Compound, Case, Theory, Remark, Result
amorphous ternary oxide containing gallium and zinc in a mole ratio of 2 to 1, "Ga atom (bonded to 5 O; 2.27 Å from the defect) at interstitial H (charge +1; as a hydroxyl; nearest metals Ga at 2.3 Å, Zn at 2.6 Å, Zn at 2.6 Å, Ga at 3.0 Å and Zn at 3.3 Å)", LAK on r2SCAN geometries, such values missed their lab check; a learned potential made the glass, ⁷¹Ga NMR quadrupolar coupling parameter C_Q 11.7 MHz
a-In–Ga–Zn–O with cation ratio In:Ga:Zn = 1:4:1, "Ga atom (bonded to 4 O; 3.11 Å from the defect) at interstitial H (charge -1; as H on metal; nearest metals Ga at 1.6 Å, Ga at 1.6 Å, Ga at 2.5 Å, Ga at 3.1 Å and Ga at 3.3 Å)", HSE06 on r2SCAN geometries, such values missed their lab check; a learned potential made the glass; usually not the lowest form at this charge; includes a lasting rearrangement of the glass, ⁷¹Ga NMR quadrupolar coupling parameter C_Q -26.2 MHz
amorphous ternary oxide containing indium and gallium in a mole ratio of 1 to 5, "Ga atom (bonded to 4 O; to 5 O without the defect; 2.87 Å from the defect) at interstitial H (charge -1; as a hydroxyl; nearest metals Ga at 2.3 Å, Ga at 2.5 Å, Ga at 2.6 Å, Ga at 2.7 Å and Ga at 2.9 Å)", HSE06 on r2SCAN geometries, "such values missed their lab check; a learned potential made the glass; metals trap two of the electrons, and in HSE06 such forms are almost never as stable as charge +1; includes a lasting rearrangement of the glass; the sign means little, as η is near 1", ⁷¹Ga NMR quadrupolar coupling parameter C_Q 10.0 MHz
amorphous ternary oxide containing indium and gallium in a mole ratio of 1 to 2, "Ga atom (bonded to 4 O; 2.85 Å from the defect) at an O vacancy holding two H (charge +2; as one H on metal and a hydroxyl; the missing O was bonded to 2 Ga; nearest metals Ga at 1.8 Å, Ga at 2.0 Å, Ga at 2.7 Å, In at 3.3 Å and In at 3.5 Å)", LAK on r2SCAN geometries, such values missed their lab check; a learned potential made the glass, ⁷¹Ga NMR quadrupolar coupling parameter C_Q 21.3 MHz
amorphous ternary oxide containing gallium and zinc in a mole ratio of 5 to 1, "Ga atom (neighbours O at 1.83, 1.83, 1.84 and 1.85 Å; nearest metal Ga at 2.79 Å; 3.03 Å from the defect) at interstitial H (charge +1; as a hydroxyl; nearest metals Ga at 2.4 Å, Ga at 2.5 Å, Ga at 2.9 Å, Ga at 3.0 Å and Ga at 3.0 Å)", r2SCAN, such values missed their lab check; a learned potential made the glass, ⁷¹Ga NMR quadrupolar coupling parameter C_Q -15.2 MHz; EFG tensor asymmetry 0.82
amorphous InGaZnO₄ (a-InGaZnO₄), "Ga atom (bonded to 4 O; 2.89 Å from the defect) at an O vacancy holding one H (charge -1; as H on metal; the missing O was bonded to 1 Ga and 3 Zn; nearest metals Zn at 1.6 Å, Zn at 1.8 Å, Ga at 1.9 Å, Zn at 2.0 Å and In at 3.4 Å)", r2SCAN, "such values missed their lab check; a learned potential made the glass; metals trap two of the electrons, and in HSE06 such forms are almost never as stable as charge +1", ⁷¹Ga NMR quadrupolar coupling parameter C_Q 16.7 MHz; EFG tensor asymmetry 0.67
amorphous Ga2O3, "Ga atom (bonded to 5 O at 1.83 to 2.29 Å), defect-free, quenched sample 7", LAK on r2SCAN geometries, such values missed their lab check; a learned potential made the glass, ⁷¹Ga NMR quadrupolar coupling parameter C_Q 18.5 MHz
amorphous ternary oxide containing indium and gallium in a mole ratio of 2 to 1, "Ga atom (bonded to 6 O; to 5 O without the defect; 3.41 Å from the defect) at an O vacancy (charge +2; the missing O was bonded to 2 In and 1 Ga; nearest metals Ga at 2.0 Å, In at 2.2 Å, In at 2.6 Å, In at 3.0 Å and Ga at 3.4 Å)", r2SCAN, such values missed their lab check; a learned potential made the glass, ⁷¹Ga NMR quadrupolar coupling parameter C_Q -13.7 MHz; EFG tensor asymmetry 0.71
a-In–Ga–Zn–O with cation ratio In:Ga:Zn = 1:3:6, "Ga atom (bonded to 4 O; 2.34 Å from the defect) at two interstitial H from a split H2 (charge 0; as one H on metal and a hydroxyl; the metals nearest to either H are Zn at 1.7 Å, Zn at 1.8 Å, Ga at 2.3 Å, Zn at 2.5 Å and In at 2.7 Å)", LAK on r2SCAN geometries, such values missed their lab check; a learned potential made the glass, ⁷¹Ga NMR quadrupolar coupling parameter C_Q -20.4 MHz
amorphous ternary oxide containing indium and gallium in a mole ratio of 1 to 1, "Ga atom (bonded to 4 O; 3.58 Å from the defect) at interstitial H (charge +1; as a hydroxyl; nearest metals Ga at 2.5 Å, In at 2.6 Å, Ga at 2.6 Å, Ga at 2.7 Å and In at 2.8 Å)", HSE06 on r2SCAN geometries, such values missed their lab check; a learned potential made the glass; includes a lasting rearrangement of the glass, ⁷¹Ga NMR quadrupolar coupling parameter C_Q 14.1 MHz